Calculated properties

At the LAK on r2SCAN geometries level, a Zn atom (bonded to 4 O; 3.53 Å from the defect) (the lower in coupling of 2 such) at an O vacancy holding one H (charge -1; as H on metal; the missing O was bonded to 2 Ga and 1 Zn; nearest metals Ga at 1.7 Å, Ga at 2.0 Å, Zn at 2.2 Å, Ga at 3.6 Å and Ga at 3.6 Å) in non-crystalline Ga-Zn oxide of metal composition Ga:Zn = 1:1 (remark: such values missed their lab check; a learned potential made the glass; metals trap two of the electrons) shows a ⁶⁷Zn NMR quadrupolar coupling parameter C_Q of 9.9 MHz. According to LAK on r2SCAN geometries, a Zn atom (bonded to 4 O; 3.08 Å from the defect) at an O vacancy holding one H (charge -1; as H on metal; the missing O was bonded to 1 In and 3 Zn; nearest metals Zn at 1.9 Å, Zn at 2.1 Å, Zn at 2.1 Å, In at 2.2 Å and Zn at 3.1 Å) in non-crystalline In-Zn oxide of metal composition In:Zn = 1:3 (remark: such values missed their lab check; a learned potential made the glass; it may ionize in a larger cell; metals trap two of the electrons, and in HSE06 such forms are almost never as stable as charge +1) has a ⁶⁷Zn NMR quadrupolar coupling parameter C_Q of 26.7 MHz. At the r²SCAN level, a Zn atom (bonded to 4 O at 1.93 to 2.12 Å) in amorphous InGaZnO_x (In/Ga/Zn molar ratio 5/1/6) (no defects, quench #6) (remark: such values missed their lab check; a learned potential made the glass) shows a ⁶⁷Zn NMR quadrupolar coupling parameter C_Q of 22.9 MHz and an asymmetry ηQ of the quadrupole coupling tensor of 0.44. At the LAK on r2SCAN geometries level, a Zn atom (neighbours O at 1.87, 1.94, 2.09 and 2.10 Å; nearest metal Zn at 2.85 Å; 2.52 Å from the defect) at interstitial H (charge +1; as a hydroxyl; nearest metals Ga at 2.3 Å, Zn at 2.4 Å, Zn at 2.5 Å, Zn at 2.5 Å and Ga at 2.9 Å) in low-density a-InGaZnO4 model with ρ = 5.53 g·cm⁻³ (remark: such values missed their lab check; a learned potential made the glass) shows a ⁶⁷Zn NMR quadrupolar coupling parameter C_Q of -35.8 MHz and an asymmetry ηQ of the quadrupole coupling tensor of 0.41. According to r²SCAN, a Zn atom (neighbours O at 1.83, 1.89 and 1.99 Å; nearest metal Zn at 2.82 Å; 2.47 Å from the defect) at an O vacancy (charge +2; the missing O was bonded to 1 Ga and 3 Zn; nearest metals Zn at 2.0 Å, Zn at 2.5 Å, Zn at 2.8 Å, Zn at 2.8 Å and Ga at 3.0 Å) in amorphous InGaZnO_x (In/Ga/Zn molar ratio 1/3/6) (remark: such values missed their lab check; a learned potential made the glass; includes a lasting rearrangement of the glass) has a ⁶⁷Zn NMR quadrupolar coupling parameter C_Q of 48.8 MHz and an asymmetry ηQ of the quadrupole coupling tensor of 0.69. According to HSE06 on r2SCAN geometries, a Zn atom (with a share of the trapped electrons; neighbours O at 1.97, 2.09 and 2.22 Å; nearest metal Zn at 2.39 Å; 3.76 Å from the defect) at interstitial H (charge -1; as a hydroxyl; nearest metals Ga at 2.4 Å, Zn at 2.5 Å, Zn at 3.1 Å, Ga at 3.1 Å and Zn at 3.2 Å) in amorphous Ga-Zn oxide (Ga:Zn = 2:1) (remark: such values missed their lab check; a learned potential made the glass; it may ionize in a larger cell; metals trap two of the electrons) has a ⁶⁷Zn NMR quadrupolar coupling parameter C_Q of 22.6 MHz and an asymmetry ηQ of the quadrupole coupling tensor of 0.79. According to HSE06 on r2SCAN geometries, a Zn atom (bonded to 4 O; 3.53 Å from the defect) at an O vacancy (charge 0; the missing O was bonded to 3 Ga; nearest metals Ga at 1.6 Å, Ga at 1.7 Å, Ga at 2.3 Å, Ga at 3.2 Å and Ga at 3.3 Å) in non-crystalline Ga-Zn oxide of metal composition Ga:Zn = 5:1 (remark: such values missed their lab check; a learned potential made the glass; includes a lasting rearrangement of the glass) has a ⁶⁷Zn NMR quadrupolar coupling parameter C_Q of -25.0 MHz. At the LAK on r2SCAN geometries level, a Zn atom (bonded to 4 O; 3.15 Å from the defect) at an O vacancy (charge +2; the missing O was bonded to 4 In; nearest metals In at 2.3 Å, In at 2.5 Å, In at 2.7 Å, In at 2.8 Å and Zn at 3.1 Å) in non-crystalline In-Zn oxide of metal composition In:Zn = 1:1 (remark: such values missed their lab check; a learned potential made the glass; includes a lasting rearrangement of the glass) shows a ⁶⁷Zn NMR quadrupolar coupling parameter C_Q of 25.9 MHz. At the r²SCAN level, a Zn atom (bonded to 4 O; 3.24 Å from the defect) at an O vacancy holding one H (charge -1; as H on metal; the missing O was bonded to 4 Zn; nearest metals Zn at 1.7 Å, Zn at 2.0 Å, Zn at 2.3 Å, Zn at 2.7 Å and Zn at 3.3 Å) in non-crystalline Ga-Zn oxide of metal composition Ga:Zn = 1:2 (remark: such values missed their lab check; a learned potential made the glass; it may ionize in a larger cell; metals trap two of the electrons, and in HSE06 such forms are almost never as stable as charge +1; includes a lasting rearrangement of the glass) shows a ⁶⁷Zn NMR quadrupolar coupling parameter C_Q of 28.4 MHz and an asymmetry ηQ of the quadrupole coupling tensor of 0.70. According to HSE06 on r2SCAN geometries, a Zn atom (bonded to 4 O; 2.61 Å from the defect) at interstitial H (charge -1; as H on metal; nearest metals Zn at 1.7 Å, Zn at 1.7 Å, Zn at 2.6 Å, In at 2.6 Å and In at 3.3 Å) in non-crystalline In-Zn oxide of metal composition In:Zn = 1:5 (remark: such values missed their lab check; a learned potential made the glass; usually not the lowest form at this charge) has a ⁶⁷Zn NMR quadrupolar coupling parameter C_Q of 18.8 MHz. According to HSE06 on r2SCAN geometries, a Zn atom (bonded to 5 O; 3.29 Å from the defect) at interstitial H (charge -1; as H on metal; nearest metals In at 1.9 Å, In at 2.0 Å, Zn at 2.8 Å, In at 2.9 Å and Zn at 3.1 Å) in non-crystalline In-Zn oxide of metal composition In:Zn = 1:2 (remark: such values missed their lab check; a learned potential made the glass; usually not the lowest form at this charge) has a ⁶⁷Zn NMR quadrupolar coupling parameter C_Q of -35.6 MHz. At the HSE06 on r2SCAN geometries level, a Zn atom (bonded to 4 O; 2.63 Å from the defect) at interstitial H (charge -1; as a hydroxyl; nearest metals Zn at 2.5 Å, Zn at 2.6 Å, Zn at 2.6 Å, Ga at 2.7 Å and In at 2.7 Å) in amorphous InGaZnO_x (In/Ga/Zn molar ratio 2/1/3) (remark: such values missed their lab check; a learned potential made the glass; it may ionize in a larger cell; metals trap two of the electrons, and in HSE06 such forms are almost never as stable as charge +1) shows a ⁶⁷Zn NMR quadrupolar coupling parameter C_Q of 12.9 MHz. According to HSE06 on r2SCAN geometries, a Zn atom (bonded to 4 O; 3.61 Å from the defect) (the lower in coupling of 2 such) at an O vacancy holding one H (charge -1; as H on metal; the missing O was bonded to 4 Zn; nearest metals Zn at 1.9 Å, Zn at 2.0 Å, Zn at 2.1 Å, Zn at 2.2 Å and Zn at 3.4 Å) in amorphous Ga-Zn oxide (Ga:Zn = 1:5) (remark: such values missed their lab check; a learned potential made the glass; it may ionize in a larger cell; metals trap two of the electrons, and in HSE06 such forms are almost never as stable as charge +1) has a ⁶⁷Zn NMR quadrupolar coupling parameter C_Q of 18.3 MHz. According to HSE06 on r2SCAN geometries, a Zn atom (bonded to 4 O; to 5 O without the defect; 2.36 Å from the defect) at an O vacancy holding one H (charge +1; as H on metal; the missing O was bonded to 3 In and 1 Zn; nearest metals In at 2.1 Å, Zn at 2.4 Å, In at 2.6 Å, In at 2.7 Å and In at 3.0 Å) in non-crystalline In-Zn oxide of metal composition In:Zn = 2:1 (remark: such values missed their lab check; a learned potential made the glass; includes a lasting rearrangement of the glass) has a ⁶⁷Zn NMR quadrupolar coupling parameter C_Q of 31.3 MHz. According to r²SCAN, a Zn atom (bonded to 4 O; 3.61 Å from the defect) at an O vacancy (charge +2; the missing O was bonded to 3 In and 1 Zn; nearest metals Zn at 2.0 Å, In at 2.2 Å, In at 2.6 Å, Zn at 2.8 Å and In at 3.2 Å) in amorphous InGaZnO_x (In/Ga/Zn molar ratio 2/1/2) (remark: such values missed their lab check; a learned potential made the glass) has a ⁶⁷Zn NMR quadrupolar coupling parameter C_Q of -15.8 MHz and an asymmetry ηQ of the quadrupole coupling tensor of 0.41. According to HSE06 on r2SCAN geometries, a Zn atom (bonded to 4 O; 2.85 Å from the defect) at an O vacancy with one H 2.2 Å away (charge -1; as H on metal; the missing O was bonded to 2 Ga and 1 Zn; the metals nearest to the vacant site are Ga at 1.6 Å, Zn at 1.7 Å, Ga at 2.7 Å, Zn at 3.1 Å and Zn at 3.2 Å) in amorphous In-Ga-Zn oxide (In:Ga:Zn = 1:1:2) (remark: such values missed their lab check; a learned potential made the glass; metals trap two of the electrons, and in HSE06 such forms are almost never as stable as charge +1; includes a lasting rearrangement of the glass) has a ⁶⁷Zn NMR quadrupolar coupling parameter C_Q of -26.1 MHz. At the HSE06 on r2SCAN geometries level, a Zn atom (bonded to 4 O; 3.33 Å from the defect) at an O vacancy (charge +2; the missing O was bonded to 2 In and 2 Zn; nearest metals Zn at 2.2 Å, Zn at 2.2 Å, Ga at 2.7 Å, In at 2.8 Å and In at 2.9 Å) in amorphous InGaZnO_x (In/Ga/Zn molar ratio 1/1/4) (remark: such values missed their lab check; a learned potential made the glass) shows a ⁶⁷Zn NMR quadrupolar coupling parameter C_Q of 25.4 MHz. At the LAK on r2SCAN geometries level, a Zn atom (bonded to 5 O; to 4 O without the defect; 3.70 Å from the defect) at an O vacancy with one H 3.9 Å away (charge -1; as H on metal; the missing O was bonded to 1 In and 2 Ga; the metals nearest to the vacant site are In at 1.4 Å, Ga at 1.7 Å, Zn at 2.2 Å, Ga at 2.8 Å and Zn at 3.6 Å) in amorphous InGaZnO_x (In/Ga/Zn molar ratio 1/2/1) (remark: such values missed their lab check; a learned potential made the glass; metals trap two of the electrons, and in HSE06 such forms are almost never as stable as charge +1) shows a ⁶⁷Zn NMR quadrupolar coupling parameter C_Q of -24.4 MHz. At the LAK on r2SCAN geometries level, a Zn atom (bonded to 4 O; to 5 O without the defect; 3.66 Å from the defect) at an O vacancy holding one H (charge +1; as H on metal; the missing O was bonded to 1 In, 2 Ga and 1 Zn; nearest metals Ga at 1.8 Å, In at 2.0 Å, Ga at 2.6 Å, Zn at 3.1 Å and Ga at 3.2 Å) in amorphous InGaZnO_x (In/Ga/Zn molar ratio 3/2/1) (remark: such values missed their lab check; a learned potential made the glass) shows a ⁶⁷Zn NMR quadrupolar coupling parameter C_Q of 16.8 MHz.